Simulation summary

## Ru3Ir2Ni2 [R-3m], +2% biaxial strain in the (10-10) plane
r²SCAN results
calculated band gap: 0.0 eV

## C6H14N8NiO2 [P2_1/c, #14]
HSE06 results
calculated band gap: 2.9 eV

## TiAg3F7 [Cm, #8]
HSE06 results
calculated band gap: 2.9 eV

## VWMo2Se5Te3 [Pm, #6], pressurized to 6 GPa
mBEEF results
calculated band gap: 0.0 eV

## ScAgMgSe3 [Cm, #8]
HSE06 results
calculated band gap: 2.7 eV

## Pb3O4 [Pbam, #55]
HSE06 results
calculated band gap: 2.0 eV
measured: Pb3O4 (red lead, P42/mbc): band gap 2.25 eV

## Cu2ZnSiS2Se2 [Fmm2], at 12 GPa
LDA results
calculated band gap: 1.2 eV

## LaV2 [P6/mmm]
HISS results
remark: not the ground state; doubtful
calculated band gap: 0.0 eV

## SnCdK2I6 [R3, #146], (0001) biaxial strain, ε = +1%
r2SCANh results
calculated band gap: 2.0 eV

## Sr3Ge2O7 [I4/mmm, #139]
PBEsol results
calculated band gap: 1.6 eV

## Ca2BiPO6 [Cmc21]
HSE06 results
calculated band gap: 4.7 eV

## IrSr3C3P2N [Pm, #6]
AM05 results
calculated band gap: 0.2 eV